First-principles data

At the r2SCAN+rVV10 level, As-doped wurtzite AlN (8.33% anion substitution) (Al<sub>48</sub>N<sub>44</sub>As<sub>4</sub> cell at zero stress, most favorable ferroelectric switching path found without constraints in 48 formula units) shows a V<sub>TS</sub> per cation of 22.60 Å3, a c/a at the transition state of 1.612 and a calculated bandgap energy (at the transition state) of 3.33 eV.
At the r2SCAN+rVV10 level, a top Hf atom (originally bonded to 6 F; already out on the surface, 6.3 Å from its lattice site) carrying 4 NH2 (the surface has 4 F fewer) on surface-fluorinated monoclinic HfO<sub>2</sub>(-111) (F coverage: 18.3 atoms/nm²) (on a reconstructed surface, cell area 1.31 nm²) (remark: the surface has many rebuilt forms, and lower ones may exist; the surface is metastable, as it has a lower form) shows a q<sub>Bader</sub>(Hf) of 2.62 e, a Σq_Bader over the ligands of -2.24 e, a displacement of the Hf atom toward the vacuum of -0.63 Å, a bond length from the Hf atom to its nearest bonded surface atom of 2.23 Å and a number of bonds still linking the Hf atom to the surface of 1.
At the DLPNO-CCSD(T)/CBS//B3LYP-D4 plus ωB97M-V/SMD solvation level, water-induced Si–Si bond scission in the Si(OH)<sub>3</sub>-SiH<sub>2</sub>F cluster model of silicon in aqueous solution (neat H₂O, associative path, 3 added explicit H₂O) (remark: this method missed its lab check) shows a free energy of activation ΔG<sub>act</sub> (25 °C, max. rise from reactants or any prior minimum) of 114.2 kJ mol⁻¹ and a log₁₀(k<sub>TST</sub>/s⁻¹) per bond (pure H₂O, 25 °C) of -7.2.
According to ωB97M-V//ωB97X-D3(BJ), gaseous Zr(OMe)4(SMe2) (name: (dimethyl sulfide)tetramethoxozirconium) (remark: not checked against measurements; more diffuse functions might bind the anion more; the ion is at best metastable) has an electron affinity E(optimized neutral) − E(optimized anion) of -0.67 eV and a vertical detachment energy (VDE) of the anion of 0.13 eV.